formula & case & method & length of its F-Si bond to the surface (before the kick) [Å] & Bader charge of the kicked F (before the kick) [e] \\
\hline
Si(111), with one F on each top Si atom & recoil ejection of F from the surface, kick along the outward normal to the F atom, which has 1 F-Si bond to the surface and is outermost, 1.15 nm² cell at 0 K & r2SCAN & 1.61 & -0.84 \\